α-cristobalite SiO2(101) with 4.9 single silanols per nm², reaction O-AlEt(OH)* + H2O → O-Al(OH)2* + C2H6 (co-reactant's ligand exchange; following O-H* + AlEt3 → O-AlEt2* + C2H6 and then O-AlEt2* + H2O → O-AlEt(OH)* + C2H6; the grafted Al is bonded to one O and one OH of the surface), 1.63 nm² cell
functional: HSE06-D3(BJ)//r2SCAN+rVV10
remark: not checked against measurements; includes a rearrangement of the surface
adsorption energy E$_{ads}$ of the reactant (negative = exothermic): -1.08 eV

unpassivated Ge(111)-2×2 surface with germanium adatoms, reaction GeCl4(g) → GeCl3* + Cl* (dissociative adsorption; GeCl3 goes to the Ge rest atom and Cl to the Ge adatom) at an adatom and the nearest rest atom (bare Ge and bare Ge), surface supercell of 1.66 nm²
functional: r2SCAN+rVV10
remark: not checked against measurements
E$_{ads}$ before reaction (negative = bound): -0.52 eV
reaction energy ΔE, separated reactants → product: -1.98 eV